Al2WN4 (R-3) by DFT-r2SCAN -> volume per atom 13.0 Å³ per atom
hexagonal YAlO₃ by DFT-HSE06 -> calculated E_g^dir 5.70 eV, calculated band gap with SOC 5.35 eV